Simulation summary

the monoclinic HfN<sub>6</sub>Sc<sub>5</sub>(010) surface in C2/m (t<sub>film</sub> = 14.2 Å) was studied in DFT (r2SCAN), where its mean distance to the nearest neighbour equals 2.173 Å, its distance between the film's outermost nuclei equals 12.49 Å and its shortest distance between two atoms equals 2.104 Å.
the monoclinic Cu<sub>4</sub>Pd(010) surface in C2/m (t<sub>film</sub> = 5.5 Å) was studied in r2SCAN+rVV10, where its surface energy equals 2.03 J/m².
Within DFT (LDA), the (010) surface of SnGeSi in Imma (8.4 Å film, hydrogen-capped) is found to have an electron affinity of 3.73 eV.
Within HSEsol, RhSn4 in C2/m is found to have a density of states within about 0.4 eV of the Fermi level of 0.321 states/eV per atom.
A (100) film of Ti5Sn (about 8 Å thick) was studied in hybrid DFT (HSE06), where its theoretical band gap equals 0.00 eV.
A slab cut parallel to the (11-20) plane of C<sub>2</sub>PSnTa<sub>4</sub> (~8 Å thick, indexed on the ordered crystal's axes, outermost Sn replaced by Al) was studied in HSE03, where its work function equals 4.09 eV.
the rhombohedral MgPd<sub>2</sub>Sr(10-10) surface in R-3m (t<sub>film</sub> = 7.8 Å) was studied in DFT (r2SCAN), where its mean distance to the nearest neighbour equals 2.713 Å, its distance between the film's outermost nuclei equals 6.476 Å and its shortest distance between two atoms equals 2.553 Å.
tetragonal C<sub>5</sub>NTi<sub>3</sub>V<sub>3</sub> in P4/mmm was studied in r2SCAN+D3(BJ)-ATM, where its density of states within about 0.4 eV of the Fermi level equals 0.448 states/eV per atom, its spin polarisation near the Fermi level equals 13.72 % and its largest spin moment on one atom equals 0.663 μB.
Within r2SCAN+D3(BJ), the monoclinic O<sub>2</sub>S<sub>2</sub>SnSr<sub>2</sub>(010) surface in C2/m (t<sub>film</sub> = 5.7 Å) is found to have a theoretical smallest direct gap of 1.837 eV.
Within DFT (r2SCAN), monoclinic Hg<sub>8</sub>S<sub>3</sub>Se<sub>6</sub>Te<sub>3</sub>Zn<sub>4</sub> in Cm is found to have an energy of mixing from Hg4Zn2Se3Te3 and Hg4Zn2Se3S3 in the P3m1 structure of 2.610 meV/atom.
Within mBEEF, the orthorhombic Au<sub>2</sub>BaCa<sub>2</sub>(110) surface in Cmc2<sub>1</sub> (t<sub>film</sub> = 8.3 Å) is found to have a work function of 2.61 eV.
Al6N5As in P31m was studied in hybrid DFT (HSE06), where its theoretical band gap equals 3.98 eV.
Within PBEsol+DMFT, orthorhombic Co<sub>4</sub>CuFePt<sub>6</sub> in Pmm2 is found to have a largest lasting moment of a d shell in the paramagnet of 2.673 μB and a largest instantaneous moment of a d shell of 2.874 μB.
Within TM, Ta substituting for V in VAu3 in Pmmn (1 in 8) (remark: doubtful: it includes the strain energy of another functional's geometry) is found to have a substitution energy of -0.12 eV.
the monoclinic CuGeHf<sub>2</sub>(110) surface in P2<sub>1</sub>/m (t<sub>film</sub> = 9.0 Å) was studied in hybrid DFT (HSE06), where its work function equals 4.83 eV.
tetragonal AlAs<sub>5</sub>Ga<sub>4</sub> in I-4m2 was studied in HSE06@PBE, where its theoretical widest gap near the Fermi level equals 1.456 eV and its theoretical gap between filled and empty levels equals 1.456 eV. Measurements on Al0.2Ga0.8As (alloy, F-43m) find a band gap of 1.76 eV (film, low temperature, -400 mV bias, photocurrent onset).